| compound | symmetry | functional | result |
|---|---|---|---|
| CsPt2Te3 | R-3m | PBEsol | energy of formation -0.59 eV/atom |
| Bi1 I6 In1 K2 | Fm-3m, #225 | PBEsol | density 4.124 g/cm³; mean distance to the nearest neighbour 3.318 Å; lattice constant a 12.33 Å; mean distance from the In site to its 6 nearest neighbours 3.115 Å |
| ordered Si$_{0.5}$Ge$_{0.5}$ | I-4m2, #119 | PBE | lattice constant a 5.029 Å; lattice constant c 2.737 Å; density 4.833 g/cm³; mean distance to the nearest neighbour 2.606 Å |
| Ga3 O4 | Fd-3m, #227 | MACE-MPA-0 (machine-learned potential) | energy of formation -1.79 eV/atom |